DFT results

## Al9 Nb1 Ta2(100) (C2/m, no. 12), 8.5 Å film
LDA results
surface energy: 2.52 J/m²